First-principles data

[LDA] Hf4Ge4SeS3 (I4mm): ΔE_mix vs. P4/nmm HfGeSe and P4/nmm HfGeS = 10.44 meV atom⁻¹